Computed values

harmonic transition-state theory on RPBE//rev-vdW-DF2 run on the reaction HCOOH* → COOH* + H* on Ru(10-15) precovered with 2.2 tmm per nm², 1.35 nm² cell, tmm: trimethylenemethane (remark: the layer rearranges into a lower form than its reference; the layer has a lower arrangement that the search missed; the barrier may be too high, as the path starts above the reactants' lowest state; counts from the reactant's rearranged layer; the top may be too high, as its layer is in a higher form than the reactant's; the search may have missed a lower arrangement of the layer) finished: log10 of the backward rate constant in s⁻¹ (300 °C, per site at unit coverages) = 3.2